Simulation summary

Ag4SiGeTe6 [Cm] / HSE06 / mass per unit volume 5.782 g cm⁻³ / average nearest-neighbor distance 2.617 Å / a 7.734 Å / unit-cell parameter b 13.30 Å / lattice constant c 7.247 Å / ∠(a, c) of the conventional cell 90.22 deg
TiNb3C2As2 [P3m1] / PBEsol / elastic stiffness c33 362.2 GPa / elastic stiffness c44 184.7 GPa / ν (Hill average) 0.235 / longitudinal acoustic velocity (polycrystalline average) 7.245 km s⁻¹ / S-wave velocity of the polycrystalline material 4.266 km s⁻¹ / Debye temperature ΘD from the average sound velocity 587.8 K
ordered Y2HfAs1.5P1.5 [Cm, no. 8] / PET-OMat-S (machine-learned potential) / formation enthalpy -1.4 eV per atom
BeGeN2, (110)-oriented film, thickness ≈ 7 Å, indices referred to the ordered cell, Ca substituted for the outermost Be / HISS+SOC / conduction band minimum below the vacuum level 1.2 eV
Ti2Pd3(100) [Cmcm, no. 63], 21.1 Å thick layer / vdW-DF2 / average DOS within approximately ±0.2 eV of the Fermi level 1.166 states/eV per atom
BaAgSb, (100) film, about 7 Å thick (on the ordered crystal's own axes), with Au for the outermost Ag / MS-B86bl / work function φ 3.1 eV
BaCu8P4(100) [P-1, no. 2], 5.0 Å thick layer / PET-OMat-S (machine-learned potential) / surface energy σ 1.0 J m⁻²
Cu2HfS2Se(001) [C2/m, no. 12], 19.9 Å thick layer / r2SCAN / conduction band minimum below the vacuum level 3.9 eV
MgCdZn3Te5, (010) film, about 9 Å thick (on the ordered crystal's own axes) / r2SCAN / ionization potential (IP) 5.6 eV
Mg2Rh2Zn [P4/mbm], neutral Mg-on-Zn antisite, 40-atom cell, from the pure elements / SevenNet-l3i5 (machine-learned potential) / formation energy E_f 0.3 eV
MnCu2Zn6 [C2/m], (100) surface, 10.5 Å film / HSE06 (remark: not the ground state) / magnetic moment per atom 0.5 μ_B/atom
CaAu3Sn3 [P21/m], (010) surface, 4.7 Å film / r2SCAN (remark: doubtful) / average DOS within approximately ±0.2 eV of the Fermi level 0.291 states/eV per atom